[hybrid DFT (HSE06)] diamond cubic Si, complex of interstitial Cl and substitutional S, charge 0, spin 1/2, about Cs symmetry, nucleus: S with 2 Si at 2.18 Å, part of the defect, 3.28 Å from the atom with the most spin (remark: the sign means little, as η is near 1): quadrupole coupling eQVzz/h of ³³S = -21.4 MHz, field-gradient asymmetry η = 0.97